Calculated properties

## indium zinc oxide (amorphous, 1 In per 5 Zn), Zn atom (bonded to 4 O; 2.54 Å from the defect) at interstitial H (charge +1; as a hydroxyl; nearest metals Zn at 2.3 Å, Zn at 2.4 Å, Zn at 2.5 Å, Zn at 2.5 Å and Zn at 2.8 Å)
LAK on r2SCAN geometries results
remark: such values missed their lab check; a learned potential made the glass
C_Q(⁶⁷Zn): 20.4 MHz

## amorphous In-Zn oxide (In:Zn = 1:1), Zn atom (bonded to 3 O; to 4 O without the defect; 1.94 Å from the defect) at an O vacancy with one H 2.0 Å away (charge -1; as H on metal; the missing O was bonded to 1 In and 3 Zn; the metals nearest to the vacant site are In at 1.6 Å, Zn at 1.9 Å, Zn at 2.1 Å, Zn at 2.6 Å and Zn at 3.3 Å)
LAK on r2SCAN geometries results
remark: such values missed their lab check; a learned potential made the glass; it may ionize in a larger cell; metals trap two of the electrons, and in HSE06 such forms are almost never as stable as charge +1
C_Q(⁶⁷Zn): -30.4 MHz

## amorphous mixed oxide of indium, gallium and zinc in the atomic proportions 1:3:6, Zn atom (bonded to 4 O; 2.54 Å from the defect) at interstitial H (charge -1; as a hydroxyl; nearest metals Ga at 2.5 Å, Zn at 2.5 Å, In at 3.0 Å, In at 3.0 Å and Ga at 3.0 Å)
LAK on r2SCAN geometries results
remark: such values missed their lab check; a learned potential made the glass; it may ionize in a larger cell; metals trap two of the electrons, and in HSE06 such forms are almost never as stable as charge +1
C_Q(⁶⁷Zn): -23.4 MHz

## gallium zinc oxide (amorphous, 1 Ga per 5 Zn), Zn atom (neighbours O at 1.94, 1.95 and 2.01 Å; H at 1.61 Å; nearest metal Zn at 2.93 Å; 1.61 Å from the defect) at interstitial H (charge -1; as H on metal; nearest metals Zn at 1.6 Å, Ga at 1.7 Å, Ga at 3.1 Å, Zn at 3.2 Å and Zn at 3.4 Å)
r²SCAN results
remark: such values missed their lab check; a learned potential made the glass; usually not the lowest form at this charge
C_Q(⁶⁷Zn): -9.9 MHz
electric field gradient asymmetry parameter: 0.23

## amorphous mixed oxide of indium, gallium and zinc in the atomic proportions 3:1:2, Zn atom (bonded to 4 O and 1 H; to 4 O without the defect; 1.84 Å from the defect) at an O vacancy holding one H (charge -1; as H on metal; the missing O was bonded to 1 In and 2 Zn; nearest metals Zn at 1.8 Å, Zn at 2.0 Å, In at 2.1 Å, In at 3.3 Å and Ga at 3.4 Å)
r²SCAN results
remark: such values missed their lab check; a learned potential made the glass; it may ionize in a larger cell; metals trap two of the electrons, and in HSE06 such forms are almost never as stable as charge +1
C_Q(⁶⁷Zn): -17.5 MHz
electric field gradient asymmetry parameter: 0.72

## amorphous In-Zn oxide (In:Zn = 1:2), Zn atom (bonded to 4 O; 2.63 Å from the defect) at interstitial H (charge -1; as a hydroxyl; nearest metals Zn at 2.2 Å, Zn at 2.2 Å, Zn at 2.6 Å, In at 2.7 Å and In at 2.9 Å)
LAK on r2SCAN geometries results
remark: such values missed their lab check; a learned potential made the glass; it may ionize in a larger cell; metals trap two of the electrons, and in HSE06 such forms are almost never as stable as charge +1
C_Q(⁶⁷Zn): -20.4 MHz

## gallium zinc oxide (amorphous, 5 Ga per 1 Zn), Zn atom (bonded to 4 O; to 5 O without the defect; 3.71 Å from the defect) at an O vacancy holding one H (charge +1; as H on metal; the missing O was bonded to 3 Ga; nearest metals Ga at 1.6 Å, Ga at 2.0 Å, Ga at 3.0 Å, Ga at 3.1 Å and Zn at 3.3 Å)
HSE06 on r2SCAN geometries results
remark: such values missed their lab check; a learned potential made the glass; includes a lasting rearrangement of the glass
C_Q(⁶⁷Zn): -15.0 MHz

## gallium zinc oxide (amorphous, 1 Ga per 1 Zn), Zn atom (bonded to 4 O; 2.54 Å from the defect) at interstitial H (charge -1; as a hydroxyl; nearest metals Zn at 2.5 Å, Ga at 2.5 Å, Zn at 2.5 Å, Ga at 2.6 Å and Ga at 3.0 Å)
HSE06 on r2SCAN geometries results
remark: such values missed their lab check; a learned potential made the glass; metals trap two of the electrons; includes a lasting rearrangement of the glass
C_Q(⁶⁷Zn): -24.5 MHz

## amorphous In-Ga-Zn oxide (In:Ga:Zn = 2:1:2), Zn atom (bonded to 5 O; 2.50 Å from the defect) at interstitial H (charge -1; as a hydroxyl; nearest metals Zn at 2.4 Å, Zn at 2.5 Å, In at 2.7 Å, In at 2.9 Å and In at 3.0 Å)
HSE06 on r2SCAN geometries results
remark: such values missed their lab check; a learned potential made the glass; it may ionize in a larger cell; metals trap two of the electrons, and in HSE06 such forms are almost never as stable as charge +1; includes a lasting rearrangement of the glass
C_Q(⁶⁷Zn): 20.6 MHz

## amorphous In-Ga-Zn oxide (In:Ga:Zn = 2:1:3), Zn atom (bonded to 4 O; 2.96 Å from the defect) at interstitial H (charge -1; as H on metal; nearest metals Ga at 1.6 Å, In at 1.9 Å, Zn at 2.7 Å, Zn at 3.0 Å and Ga at 3.2 Å)
HSE06 on r2SCAN geometries results
remark: such values missed their lab check; a learned potential made the glass; usually not the lowest form at this charge; the sign means little, as η is near 1
C_Q(⁶⁷Zn): 10.7 MHz

## amorphous mixed oxide of indium, gallium and zinc in the atomic proportions 5:1:6, Zn atom (bonded to 4 O; 2.85 Å from the defect) at an O vacancy holding one H (charge +1; as H on metal; the missing O was bonded to 2 In and 2 Zn; nearest metals In at 1.8 Å, In at 2.1 Å, Zn at 2.4 Å, Zn at 2.7 Å and Zn at 2.9 Å)
r²SCAN results
remark: such values missed their lab check; a learned potential made the glass; includes a lasting rearrangement of the glass; the sign means little, as η is near 1
C_Q(⁶⁷Zn): 13.3 MHz
electric field gradient asymmetry parameter: 0.90

## gallium zinc oxide (amorphous, 1 Ga per 2 Zn), Zn atom (neighbours O at 1.86, 1.91 and 1.94 Å; nearest metal Zn at 2.76 Å; 2.15 Å from the defect) at an O vacancy (charge +2; the missing O was bonded to 3 Zn; nearest metals Zn at 2.1 Å, Zn at 2.7 Å, Zn at 2.7 Å, Ga at 3.2 Å and Zn at 3.3 Å)
HSE06 on r2SCAN geometries results
remark: such values missed their lab check; a learned potential made the glass; includes a lasting rearrangement of the glass
C_Q(⁶⁷Zn): 52.4 MHz
electric field gradient asymmetry parameter: 0.35

## amorphous mixed oxide of indium, gallium and zinc in the atomic proportions 1:1:2, Zn atom (bonded to 4 O; 3.62 Å from the defect) at an O vacancy (charge +2; the missing O was bonded to 1 Ga and 3 Zn; nearest metals Zn at 1.7 Å, Zn at 2.4 Å, Ga at 2.4 Å, Zn at 3.0 Å and Ga at 3.3 Å)
r²SCAN results
remark: such values missed their lab check; a learned potential made the glass; includes a lasting rearrangement of the glass
C_Q(⁶⁷Zn): 22.2 MHz
electric field gradient asymmetry parameter: 0.48

## non-crystalline InGaZnO4 formed by cooling at 3 kelvin per picosecond, Zn atom (bonded to 4 O; 3.90 Å from the defect) at an O vacancy (charge 0; the missing O was bonded to 2 In and 2 Zn; nearest metals In at 1.9 Å, In at 1.9 Å, Zn at 2.2 Å, Zn at 2.3 Å and Ga at 3.4 Å)
r²SCAN results
remark: such values missed their lab check; a learned potential made the glass; the sign means little, as η is near 1
C_Q(⁶⁷Zn): 14.8 MHz
electric field gradient asymmetry parameter: 0.92

## indium zinc oxide (amorphous, 2 In per 1 Zn), Zn atom (bonded to 4 O; 3.10 Å from the defect) at an O vacancy holding one H (charge +1; as H on metal; the missing O was bonded to 3 In; nearest metals In at 2.1 Å, In at 2.2 Å, In at 2.5 Å, Zn at 3.1 Å and Zn at 3.1 Å)
r²SCAN results
remark: such values missed their lab check; a learned potential made the glass; the sign means little, as η is near 1
C_Q(⁶⁷Zn): -18.9 MHz
electric field gradient asymmetry parameter: 0.95

## indium zinc oxide (amorphous, 1 In per 3 Zn), Zn atom (bonded to 4 O; 2.95 Å from the defect) at an O vacancy (charge +2; the missing O was bonded to 1 In and 4 Zn; nearest metals Zn at 2.0 Å, Zn at 2.1 Å, Zn at 2.3 Å, In at 2.4 Å and Zn at 3.0 Å)
HSE06 on r2SCAN geometries results
remark: such values missed their lab check; a learned potential made the glass; includes a lasting rearrangement of the glass
C_Q(⁶⁷Zn): 23.8 MHz

## amorphous mixed oxide of indium, gallium and zinc in the atomic proportions 5:1:3, Zn atom (bonded to 5 O; 3.98 Å from the defect) at an O vacancy (charge 0; the missing O was bonded to 2 In and 2 Zn; nearest metals Zn at 1.6 Å, Zn at 1.7 Å, In at 2.0 Å, In at 2.3 Å and Ga at 3.3 Å)
HSE06 on r2SCAN geometries results
remark: such values missed their lab check; a learned potential made the glass; the structure isn't a minimum in HSE06
C_Q(⁶⁷Zn): -20.9 MHz

## amorphous mixed oxide of indium, gallium and zinc in the atomic proportions 1:1:4, Zn atom (with a share of the trapped electrons; neighbours O at 1.95, 2.03 and 2.05 Å; nearest metal Ga at 2.41 Å; 2.92 Å from the defect) at an O vacancy holding one H (charge -1; as H on metal; the missing O was bonded to 2 Ga and 2 Zn; nearest metals Zn at 1.3 Å, Ga at 1.9 Å, Ga at 2.4 Å, Zn at 2.5 Å and Zn at 2.9 Å)
LAK on r2SCAN geometries results
remark: such values missed their lab check; a learned potential made the glass; metals trap two of the electrons, and in HSE06 such forms are almost never as stable as charge +1
C_Q(⁶⁷Zn): 26.1 MHz
electric field gradient asymmetry parameter: 0.36

## amorphous mixed oxide of indium, gallium and zinc in the atomic proportions 4:2:3, Zn atom (bonded to 4 O; 3.22 Å from the defect) at an O vacancy (charge +2; the missing O was bonded to 4 In; nearest metals In at 2.3 Å, In at 2.5 Å, In at 2.6 Å, Zn at 3.2 Å and In at 3.4 Å)
LAK on r2SCAN geometries results
remark: such values missed their lab check; a learned potential made the glass
C_Q(⁶⁷Zn): -31.6 MHz

## amorphous mixed oxide of indium, gallium and zinc in the atomic proportions 2:3:1, Zn atom (bonded to 4 O; 3.20 Å from the defect) at interstitial H (charge +1; as a hydroxyl; nearest metals Ga at 2.5 Å, In at 2.6 Å, In at 2.6 Å, In at 2.8 Å and Zn at 3.2 Å)
LAK on r2SCAN geometries results
remark: such values missed their lab check; a learned potential made the glass; includes a lasting rearrangement of the glass; the sign means little, as η is near 1
C_Q(⁶⁷Zn): 25.6 MHz

## amorphous mixed oxide of indium, gallium and zinc in the atomic proportions 3:2:1, Zn atom (bonded to 3 O; to 4 O without the defect; 2.55 Å from the defect) at an O vacancy holding one H (charge +1; as H on metal; the missing O was bonded to 1 In, 1 Ga and 2 Zn; nearest metals Ga at 1.9 Å, Zn at 2.3 Å, In at 2.5 Å, Zn at 2.6 Å and Ga at 3.2 Å)
HSE06 on r2SCAN geometries results
remark: such values missed their lab check; a learned potential made the glass; includes a lasting rearrangement of the glass
C_Q(⁶⁷Zn): 54.8 MHz

## amorphous mixed oxide of indium, gallium and zinc in the atomic proportions 3:1:1, Zn atom (bonded to 4 O; 2.69 Å from the defect) at interstitial H (charge -1; as a hydroxyl; nearest metals Zn at 2.4 Å, Zn at 2.7 Å, In at 2.7 Å, In at 2.9 Å and In at 2.9 Å)
LAK on r2SCAN geometries results
remark: such values missed their lab check; a learned potential made the glass; metals trap two of the electrons, and in HSE06 such forms are almost never as stable as charge +1; includes a lasting rearrangement of the glass
C_Q(⁶⁷Zn): -15.3 MHz